First-principles data

1. Hf3In4 (P4/mbm), (100) surface, 15.2 Å film: HSE12 D(E) averaged from about 0.2 eV below to about 0.2 eV above EF 0.625 states/eV per atom
2. Pd₂Pt₂Sr₂P₃ (I-4m2, tetragonal): DFT-LDA D(E) averaged from about 0.2 eV below to about 0.2 eV above EF 0.412 states/eV per atom
3. CaSc4Pd5, (110) film, about 9 Å thick (on the ordered crystal's own axes): hybrid DFT (HSE06) D(E) averaged from about 0.2 eV below to about 0.2 eV above EF 0.481 states/eV per atom
4. MnAl (I41/amd), (101) surface, 6.6 Å film: PBEsol+SOC D(E) averaged from about 0.2 eV below to about 0.2 eV above EF 0.852 states/eV per atom, largest local spin magnetic moment μ_spin 3.410 Bohr magnetons, maximum on-site orbital magnetic moment (absolute value) 0.018 Bohr magnetons
5. monoclinic TiNi, (0 0 1)-oriented surface, 18.6 Å slab: DFT (PBEsol) D(E) averaged from about 0.2 eV below to about 0.2 eV above EF 0.782 states/eV per atom
6. Ag2Cu3 (P4/mmm), (100) surface, 9.8 Å film: hybrid DFT (HSE06) D(E) averaged from about 0.2 eV below to about 0.2 eV above EF 0.221 states/eV per atom
7. AlTaB (Cmcm, orthorhombic), (0 0 1)-oriented surface, 4.6 Å slab: DFT (r2SCAN) (remark: doubtful) D(E) averaged from about 0.2 eV below to about 0.2 eV above EF 0.366 states/eV per atom
8. PdRuLaSi₂ (I-4m2, tetragonal): MGGAC D(E) averaged from about 0.2 eV below to about 0.2 eV above EF 0.472 states/eV per atom
9. ScNb2Si2 (P4/mbm), (100) surface, 10.3 Å film: DFT (r2SCAN) D(E) averaged from about 0.2 eV below to about 0.2 eV above EF 0.761 states/eV per atom
10. Ta₃HfSi₂ (Fmm2, orthorhombic): AM05 D(E) averaged from about 0.2 eV below to about 0.2 eV above EF 0.567 states/eV per atom
11. Pd2AsTe, (11-20) film, about 8 Å thick, with Se for the outermost Te: optB88-vdW (remark: doubtful) D(E) averaged from about 0.2 eV below to about 0.2 eV above EF 0.453 states/eV per atom
12. MgCo5Ga4 (P4/mmm): DFT (PBEsol) D(E) averaged from about 0.2 eV below to about 0.2 eV above EF 0.401 states/eV per atom, arithmetic mean of the Voigt and Reuss shear moduli 92.73 GPa, modulus of elasticity (Hill average) 235.4 GPa, second-order elastic constant C11 257.1 GPa, second-order elastic constant C12 137.1 GPa, second-order elastic constant C13 122.7 GPa
13. Ni2CuGe4 (R-3m), (0001) surface, 16.2 Å film: BEEF-vdW D(E) averaged from about 0.2 eV below to about 0.2 eV above EF 0.453 states/eV per atom
14. Sn₂AgAu (P2₁/m, monoclinic), (0 0 1)-oriented surface, 14.1 Å slab: DFT (PBEsol) (remark: doubtful) D(E) averaged from about 0.2 eV below to about 0.2 eV above EF 0.359 states/eV per atom
15. AuLa₄Br₅ (C2/m, monoclinic): r²SCAN+SOC D(E) averaged from about 0.2 eV below to about 0.2 eV above EF 0.517 states/eV per atom
16. Rh₂ScSi (I4/mmm, tetragonal): mBEEF D(E) averaged from about 0.2 eV below to about 0.2 eV above EF 0.261 states/eV per atom, average Fermi velocity 6.814 10⁵ m/s